Calculated properties

| Compound | Symmetry | Case | expt. | Functional | Result |
|---|---|---|---|---|---|
| tetragonal PdIr₂Si₃ | P4mm | - | - | LDA | density 11.68 g/cm³; average distance from each atom to its closest neighbor 2.419 angstrom; a 3.279 angstrom; c lattice constant 15.22 angstrom; Ir-site bond length averaged over the 10 nearest neighbours 2.679 angstrom |
| Ba2BiNbO6 | P4/mmm | - | - | PBE | density 6.876 g/cm³; average distance from each atom to its closest neighbor 2.271 angstrom; a 4.331 angstrom; c lattice constant 8.658 angstrom; Ba-site bond length averaged over the 12 nearest neighbours 3.065 angstrom |
| rock-salt scandium(III) nitride | Fm3̄m | -3.6% [110] uniaxial strain | unstrained ScN (B1, Fm-3m): density = 4.21 g/cm³ | PBEsol | density 4.498 g/cm³; average distance from each atom to its closest neighbor 2.201 angstrom; shortest Sc–neighbor distance in the first coordination shell 2.201 angstrom; longest center-to-vertex distance in the Sc coordination polyhedron 2.248 angstrom; ⟨ε_⊥⟩ 0.703 % |
| trigonal Pd₂NiSi₆ | P3̄m1 | - | - | PBE | density 5.250 g/cm³; average distance from each atom to its closest neighbor 2.426 angstrom; a 3.998 angstrom; c lattice constant 10.06 angstrom; Pd-site bond length averaged over the 8 nearest neighbours 2.504 angstrom |
| antifluorite dilithium selenide | - | +0.5% (110) biaxial strain | unstrained Li2Se (fluorite, Fm-3m): density = 2.83 g/cm³ (X-ray) | PBE | density 2.826 g/cm³; average distance from each atom to its closest neighbor 2.602 angstrom; shortest Se–neighbor distance in the first coordination shell 2.602 angstrom; longest center-to-vertex distance in the Se coordination polyhedron 2.612 angstrom; lattice strain perpendicular to the (110) planes -0.227 % |
| LuTaPtZn | P4mm | - | - | r2SCAN | density 14.06 g/cm³; average distance from each atom to its closest neighbor 2.812 angstrom; a 3.319 angstrom; c lattice constant 6.610 angstrom; Lu-site bond length averaged over the 10 nearest neighbours 3.053 angstrom |
| cubic Hf₃SnO₈ | P4̄3m | - | - | r2SCAN | density 9.794 g/cm³; average distance from each atom to its closest neighbor 2.058 angstrom; a 5.099 angstrom; Sn-site bond length averaged over the 4 nearest neighbours 1.971 angstrom |
| cubic KEuHfMoO₆ | F4̄3m | - | - | PBEsol | density 7.259 g/cm³; average distance from each atom to its closest neighbor 2.135 angstrom; a 8.009 angstrom; Mo-site bond length averaged over the 6 nearest neighbours 1.948 angstrom |
| trigonal CdZn₂S₂Se | P3m1 | - | - | PBE | density 4.618 g/cm³; average distance from each atom to its closest neighbor 2.436 angstrom; a 4.000 angstrom; c lattice constant 20.05 angstrom; Cd-site bond length averaged over the 4 nearest neighbours 2.603 angstrom |
| cubic Mg₂Ni | Fm3̄m | - | Mg2Ni (hexagonal, P6222): density = 3.43 g/cm³ (calculated from unit cell) | PBE | density 3.080 g/cm³; average distance from each atom to its closest neighbor 2.658 angstrom; a 6.139 angstrom; shortest Ni nearest-neighbor distance 2.658 angstrom |
| CaCu3Sn4O12 | Im-3 | - | - | PBE | density 6.346 g/cm³; average distance from each atom to its closest neighbor 2.052 angstrom; a 7.774 angstrom; Sn-site bond length averaged over the 6 nearest neighbours 2.089 angstrom |
| K3Sb | P63/mmc | - | density = 2.35 g/cm³ (hexagonal, calculated from crystal structure), a = 6.03, c = 10.69 Å (α) | PBEsol | density 2.368 g/cm³; average distance from each atom to its closest neighbor 3.510 angstrom; a 6.020 angstrom; c lattice constant 10.68 angstrom; mean first-shell distance ⟨R⟩ for the K site 3.822 angstrom |
| rhombohedral ordered In₀.₅Ga₀.₅S | R3m | - | - | PBE+D3(BJ) | density 4.354 g/cm³; average distance from each atom to its closest neighbor 2.441 angstrom; a 3.723 angstrom; c lattice constant 23.69 angstrom; S-site bond length averaged over the 3 nearest neighbours 2.441 angstrom |
| orthorhombic Pb₂FeO₃ | Immm | - | - | PBE | density 9.037 g/cm³; average distance from each atom to its closest neighbor 2.161 angstrom; a 3.688 angstrom; lattice parameter b 3.920 angstrom; c lattice constant 13.17 angstrom; Fe-site bond length averaged over the 4 nearest neighbours 1.931 angstrom |
| tetragonal Ca₃MgO₄ | P4/mmm | - | - | PBEsol | density 3.419 g/cm³; average distance from each atom to its closest neighbor 2.233 angstrom; a 3.308 angstrom; c lattice constant 9.259 angstrom; Mg-site bond length averaged over the 6 nearest neighbours 2.283 angstrom |
| cubic ordered Si₀.₃₇₅Ge₀.₆₂₅ | P4̄3m | +1% (001) biaxial strain | - | PBE | density 4.069 g/cm³; average distance from each atom to its closest neighbor 2.452 angstrom; shortest Si–neighbor distance in the first coordination shell 2.447 angstrom; longest center-to-vertex distance in the Si coordination polyhedron 2.447 angstrom; lattice strain perpendicular to the (001) planes -0.733 % |